Calculated properties

Ge(100)-(2×1) with each dimer carrying SH on one atom and H on the other, SH always on the same side of the row, reaction S-H* + Si2Cl6 → S-Si(SiCl3)Cl2* + HCl (first ligand exchange; SiCl3 = trichlorosilyl), slab model with a 1.28 nm² lateral cell by ωB97M-V//r2SCAN+rVV10 with a CCSD(T) cluster correction (remark: r2SCAN+rVV10 missed its lab check on barriers) => activation barrier (from the adsorbed state) 1.00 eV, transition-state energy (relative to the separated reactants) 0.52 eV, reverse barrier (from the adsorbed products) 0.42 eV, overall barrier (largest rise from any state to a later one, desorption included) 1.00 eV
OH-covered a-SiO2 with 4.1 OH sites per nm², reaction O-H* + O-Zr(OH)3* → (O)2Zr(OH)2* + H2O (condensation; following O-H* + ZrCl4 → O-ZrCl3* + HCl and then O-ZrCl3* + H2O → O-ZrCl2(OH)* + HCl and then O-ZrCl2(OH)* + H2O → O-ZrCl(OH)2* + HCl and then O-ZrCl(OH)2* + H2O → O-Zr(OH)3* + HCl; the grafted Zr is bonded to one O and one OH of the surface), simulation box cross-sectional area: 1.45 nm2 by rev-vdW-DF2//r2SCAN+rVV10 (remark: not checked against measurements; may be largely strain; one patch of a glass that a learned potential made) => activation barrier 0.42 eV, reverse barrier (from the adsorbed products) 0.42 eV, overall barrier (largest rise from any state to a later one, desorption included) 0.45 eV
H-terminated Si(100)-(2×1) (one H per dimer atom), etch step (*Si)2(*SiH)Si• + CHF3(g) → (*Si)2(*SiH)SiF + CHF2(g) (the dangling bond taking F from CHF3), simulation box with 1.18 nm² in-plane area by r2SCAN+rVV10 (remark: this method missed its lab check on barriers; semilocal DFT tends to lower or remove radicals' barriers) => activation barrier (from the adsorbed state) 1.18 eV, transition-state energy (relative to the separated reactants) 0.98 eV, reverse barrier (from the adsorbed products) 1.56 eV, overall barrier (largest rise from any state to a later one, desorption included) 1.18 eV